DFT results

Compound; System; Method; Remark; Quadrupole coupling C_Q of ⁷¹Ga [MHz]
amorphous InGaZnO4 of low density (4.75 g/cm³); Ga atom (bonded to 4 O at 1.81 to 1.87 Å), defect-free, quenched sample 7; r²SCAN with semicore states; "such values missed their lab check; a learned potential made the glass"; -13.6
amorphous Ga2O3; "Ga atom (bonded to 4 O; 3.05 Å from the defect) at an O vacancy (charge +2; the missing O was bonded to 3 Ga; nearest metals Ga at 2.0 Å, Ga at 2.1 Å, Ga at 2.7 Å, Ga at 3.0 Å and Ga at 3.0 Å)"; LAK on r²SCAN geometries; "such values missed their lab check; a learned potential made the glass"; 11.7